First-principles data

compound, symmetry, case, method, remark, result, measured
BaCdOSe, P63mc, -0.75% biaxial strain in the (0001) plane, DFT (PBEsol), -, atomic volume 24.5 Å³ per atom, -
Sn2CdPbSe4, P2/m, "(001) biaxial strain, ε_∥ = +1.6%, ε_⊥ = 0", r2SCAN meta-GGA, without LO-TO splitting, highest-frequency Γ mode without LO–TO splitting 148 1/cm, -
Ga2NSb, Pmc21, "+2.4% strain along the [100] axis, no transverse cell relaxation", HSE06 hybrid DFT, -, theoretical energy band gap 0.00 eV, -
Cd3Mg2S4Se, Imm2, under biaxial strain of +0.75% in the (001) plane, BLYP, -, atomic volume 27.2 Å³ per atom, -
ordered NbAs0.4P0.6, P-6m2, -, DFT (PBEsol), -, theoretical energy band gap 0.00 eV, -
AuAg3CsRbP2, Cm, -, DFT (PBEsol), -, atomic volume 31.3 Å³ per atom, -
Pd2PtMg, P4/mmm, under biaxial strain of -2% in the (001) plane, HSE06 hybrid DFT, doubtful, E(ε) − E(0) 5.323 meV per atom, -
rhombohedral graphite (C), R-3m, at 4 GPa, r2SCAN+rVV10, -, lattice parameter a 2.450 angstrom; c lattice constant 9.352 angstrom; mass density 2.462 g/cm^3; mean nearest-neighbour (NN) spacing 1.414 angstrom; minimum first-shell distance around C 1.414 angstrom; largest C–ligand distance in the first coordination shell 1.414 angstrom, "C (3R graphite, R-3m) at ambient pressure: a = 2.46 Å; C (fcc) at ambient pressure: density = 3.515 g/cm³"